{"formula": "Mn2GeMoO7", "sg": "Cm, #8", "case": "-1% equibiaxial strain in (001)", "xc": "PBEsol", "lattice constant a [Å]": 6.460, "lattice constant b [Å]": 8.639, "lattice constant c [Å]": 5.121, "density [g/cm³]": 4.638, "mean distance to the nearest neighbour [Å]": 1.823, "shortest distance from Ge to its first shell of neighbours [Å]": 1.752}